Simulation summary

1. YHfNi (P4/nmm): r²SCAN density of states within about 0.4 eV of the Fermi level 0.872 states/eV per atom
2. Ti3TaC2 (P6_3/mmc, hexagonal): MS-PBEl density of states within about 0.4 eV of the Fermi level 0.587 states/eV per atom
3. Pd3AuBi6Sb2 (R-3, rhombohedral), Hg_Au center, 1 in every 4 substituted: r²SCAN+SOC density of states within about 0.4 eV of the Fermi level 0.418 states/eV per atom
4. CuGa4AlO8 (F-43m, cubic): MS-B86bl density of states within about 0.4 eV of the Fermi level 0.489 states/eV per atom
5. InBiS2 (R-3m, rhombohedral): HSE density of states within about 0.4 eV of the Fermi level 0.128 states/eV per atom
6. Mg4As2N (Fmmm, orthorhombic): GGA-PBEsol density of states within about 0.4 eV of the Fermi level 0.474 states/eV per atom
7. tau-MnAl, Ir_Mn center, 1 in every 16 substituted: r²SCAN+rVV10 density of states within about 0.4 eV of the Fermi level 0.514 states/eV per atom, spin polarisation near the Fermi level -41.77 %, net spin moment of the cell 40.46 μB, largest spin moment on one atom 2.965 μB
8. La6Rh2CoPt (R3, rhombohedral), Va_Rh (q = 0) center (next to 1 Co and 6 La), 30 atoms per supercell: HSE density of states within about 0.4 eV of the Fermi level 0.630 states/eV per atom
9. Ta3Mo3C4 (P4mm), neutral Ta-on-Mo antisite (site 1 of 3), 40-atom cell: HSE density of states within about 0.4 eV of the Fermi level 0.361 states/eV per atom
10. USbTe (P4/nmm, tetragonal), Va_Sb (q = 0) center, 24 atoms per supercell: HSE density of states within about 0.4 eV of the Fermi level 0.384 states/eV per atom, spin polarisation near the Fermi level 67.75 %, largest spin moment on one atom 2.589 μB
11. Ca5InGa2 (Fmmm, orthorhombic), Ca_i (q = 0) center, 32 atoms per supercell: GGA-PBEsol density of states within about 0.4 eV of the Fermi level 0.755 states/eV per atom
12. Ba3Ge2Si2 (Immm, orthorhombic), Ga_Si center, 1 in every 10 substituted: r²SCAN density of states within about 0.4 eV of the Fermi level 0.492 states/eV per atom
13. Nb2Fe3Co (R-3m, rhombohedral), Ga_Co center, 1 in every 4 substituted: GGA-PBEsol density of states within about 0.4 eV of the Fermi level 1.242 states/eV per atom, spin polarisation near the Fermi level 2.50 %, net spin moment of the cell 11.62 μB, largest spin moment on one atom 1.234 μB
14. YRuZn2 (I4/mmm), Hg substituting for Zn, 1 in 16: OFR2 density of states within about 0.4 eV of the Fermi level 0.381 states/eV per atom
15. Ti3Ga2N (P4132), S substituting for N, 1 in 4: r²SCAN density of states within about 0.4 eV of the Fermi level 0.597 states/eV per atom
16. A15 Ta3Au, W_Ta center, 1 in every 24 substituted: optB88-vdW density of states within about 0.4 eV of the Fermi level 1.107 states/eV per atom
17. famatinite Cu3SbS4 (I-42m, tetragonal), Hf_Sb center, 1 in every 4 substituted: rev-vdW-DF2 density of states within about 0.4 eV of the Fermi level 0.400 states/eV per atom
18. Zr2Ta3C5 (C2/m): r²SCAN+SOC density of states within about 0.4 eV of the Fermi level 0.263 states/eV per atom
19. C14 Be2W (P6_3/mmc, hexagonal), H_i (q = 0) center, 36 atoms per supercell: SOGGA density of states within about 0.4 eV of the Fermi level 0.216 states/eV per atom
20. SrCu2O3 (Cmmm, orthorhombic), C_O center (6-fold site), x_C = 8.33%: GGA-PBEsol density of states within about 0.4 eV of the Fermi level 0.428 states/eV per atom
21. Pt7Ag (Fm-3m, cubic), Va_Pt (q = 0) center (next to 2 Ag and 10 Pt), 32 atoms per supercell: HISS density of states within about 0.4 eV of the Fermi level 0.787 states/eV per atom
22. NbFeCoGa (F-43m, cubic): WC density of states within about 0.4 eV of the Fermi level 0.642 states/eV per atom, spin polarisation near the Fermi level 53.81 %, largest spin moment on one atom 0.579 μB, magnetocrystalline anisotropy (positive for an easy axis) 0.000 meV/atom, magnetocrystalline anisotropy per volume (positive for an easy axis) 0.000 MJ/m³, orbital moment of the most magnetic element 0.016 μB
23. Ti2V2GeSi (P4mm, tetragonal), Va_Ti (q = 0) center (next to 1 Ge and 4 Si), 24 atoms per supercell: vdW-DF3-opt2 density of states within about 0.4 eV of the Fermi level 0.742 states/eV per atom
24. D024 TiPd3 (P6_3/mmc, hexagonal): r²SCAN-L density of states within about 0.4 eV of the Fermi level 0.533 states/eV per atom
25. Pt2B (P6_3/mmc, hexagonal), Ni_Pt center, 1 in every 16 substituted: rVV10 density of states within about 0.4 eV of the Fermi level 0.536 states/eV per atom
26. IrPd5 (Amm2): GGA-PBEsol density of states within about 0.4 eV of the Fermi level 1.738 states/eV per atom
27. Mg3Zr (P4/mmm, tetragonal), Va_Mg (q = 0) center (next to 12 Mg), 48 atoms per supercell: r²SCAN density of states within about 0.4 eV of the Fermi level 0.628 states/eV per atom
28. Hf3Pd2CuZn3 (P-62m, hexagonal), In_Zn center, x_In = 11.1%: r²SCAN density of states within about 0.4 eV of the Fermi level 0.530 states/eV per atom
29. L12 TaRh3 (Pm-3m), Sn substituting for Ta, 1 in 8: WC density of states within about 0.4 eV of the Fermi level 0.672 states/eV per atom
30. HfPtGa (P-62c, hexagonal): r²SCAN+SOC density of states within about 0.4 eV of the Fermi level 0.283 states/eV per atom
31. Pd9AgSn2 (P4/mmm, tetragonal), C_i (q = 0) center, 24 atoms per supercell: optPBE-vdW density of states within about 0.4 eV of the Fermi level 0.538 states/eV per atom
32. Ba4SrGaAl5 (P-6m2, hexagonal), Va_Ba (q = 0) center (14-fold site), 33 atoms per supercell: BEEF-vdW density of states within about 0.4 eV of the Fermi level 0.738 states/eV per atom